{"formula": "ReSSe", "sg": "P-6m2", "xc": "optB86b-vdW", "remark": "doubtful: it includes the strain energy of another functional's geometry", "energy of formation [eV/atom]": -0.24}
{"formula": "aluminum monoxycarbide", "sg": "Ima2", "xc": "r²SCAN", "remark": "doubtful: it includes the strain energy of another functional's geometry", "energy of formation [eV/atom]": -1.36}
{"formula": "IrNbS", "sg": "Pmn21", "xc": "r²SCAN", "remark": "doubtful: it includes the strain energy of another functional's geometry", "energy of formation [eV/atom]": -0.54}
{"formula": "PbSi2CGe2", "sg": "Imm2", "xc": "PBE", "energy of formation [eV/atom]": 0.43}
{"formula": "Mg2Cd2SeTe3", "sg": "Pmmm", "xc": "PBEsol", "energy of formation [eV/atom]": -0.60}
{"formula": "chalcopyrite copper aluminum disulfide", "sg": "I-42d", "xc": "PBEsol", "energy of formation [eV/atom]": -0.84}
{"formula": "cobalt monohydride", "sg": "Fm-3m", "xc": "WC", "energy of formation [eV/atom]": -0.05}
{"formula": "Ba2PbZrO6", "sg": "P4/mmm", "xc": "PBEsol", "energy of formation [eV/atom]": -2.58}
{"formula": "Ti2N2Se", "sg": "Cmc21", "xc": "SevenNet-l3i5+D3(BJ) (machine-learned potential)", "energy of formation [eV/atom]": -1.19}
{"formula": "AlBN2", "sg": "P-6m2", "xc": "SevenNet-l3i5 (machine-learned potential)", "remark": "doubtful: it includes the strain energy of another functional's geometry", "energy of formation [eV/atom]": -0.42}
{"formula": "Ba3ZrTi2O9", "sg": "Amm2", "xc": "r²SCAN", "remark": "doubtful: it includes the strain energy of another functional's geometry", "energy of formation [eV/atom]": -3.47}
{"formula": "ZrMoN2", "sg": "P-6m2", "xc": "SevenNet-0 (machine-learned potential)", "energy of formation [eV/atom]": -0.91}
{"formula": "SnGe4Pb", "sg": "P21", "xc": "SCAN", "remark": "doubtful: it includes the strain energy of another functional's geometry", "energy of formation [eV/atom]": 0.10}
{"formula": "ordered Hf0.5Zr0.5Si0.5Ge0.5O4", "sg": "Imm2", "xc": "r²SCAN", "remark": "doubtful: it includes the strain energy of another functional's geometry", "energy of formation [eV/atom]": -2.96}
{"formula": "WTiMo2Te8", "sg": "Pm", "xc": "PBE+D3(BJ)", "energy of formation [eV/atom]": -0.28}
{"formula": "HfCo6Si2Ge4", "sg": "P-6m2", "xc": "LDA", "energy of formation [eV/atom]": -0.52}
{"formula": "PbSrHf2O6", "sg": "P4/mmm", "xc": "PBE", "remark": "doubtful: it includes the strain energy of another functional's geometry", "energy of formation [eV/atom]": -2.97}
{"formula": "HfZr2TaO8", "sg": "Amm2", "xc": "r²SCAN", "energy of formation [eV/atom]": -3.42}
{"formula": "Bi3As5", "sg": "R3m", "xc": "MACE-MPA-0 (machine-learned potential)", "remark": "doubtful: it relaxed to a cell whose proportions differ from the given one's by over 8%", "energy of formation [eV/atom]": -0.01}
{"formula": "Ba2SrTi3O9", "sg": "P-3m1", "xc": "PBEsol", "energy of formation [eV/atom]": -3.23}
{"formula": "cinnabar-type CdTe", "sg": "P3121", "expt.": "CdTe (F-43m): formation enthalpy = -24.3 kcal/mol (298 K)", "xc": "PBEsol", "energy of formation [eV/atom]": -0.30}
{"formula": "LaScAl2O6", "sg": "P21/c", "xc": "PBEsol", "remark": "doubtful", "energy of formation [eV/atom]": -3.13}
{"formula": "HfZr3Ti2N6", "sg": "Cm", "xc": "r²SCAN", "energy of formation [eV/atom]": -1.89}
{"formula": "Th2ZnN3", "sg": "Immm", "xc": "r²SCAN", "energy of formation [eV/atom]": -1.38}
{"formula": "ditantalum nitride", "sg": "P63/mmc", "expt.": "Ta2N (hexagonal close-packed, P63/mmc): formation enthalpy = -64 kcal/mol (298 K)", "xc": "PBE", "energy of formation [eV/atom]": -0.69}
{"formula": "SrTi2ZrO6", "sg": "P4/mmm", "xc": "PBEsol", "energy of formation [eV/atom]": -2.91}
{"formula": "MgPt3N3F3", "sg": "Pm", "xc": "LDA", "energy of formation [eV/atom]": -0.79}
{"formula": "In4SiO8", "sg": "C2/m", "xc": "SCAN", "remark": "doubtful: it includes the strain energy of another functional's geometry", "energy of formation [eV/atom]": -1.93}
{"formula": "CsTlCrO3", "sg": "Cmcm", "xc": "PBE+U", "energy of formation [eV/atom]": -1.67}
{"formula": "GaAl2BP4", "sg": "Pmm2", "xc": "MACE-MPA-0 (machine-learned potential)", "energy of formation [eV/atom]": -0.34}
{"formula": "Ge2Bi2Se2Te3", "sg": "Cm", "xc": "MACE-MPA-0 (machine-learned potential)", "energy of formation [eV/atom]": -0.19}
{"formula": "InGaS2", "sg": "P4/mmm", "xc": "PET-OMAD-S (machine-learned potential)", "energy of formation [eV/atom]": -0.43}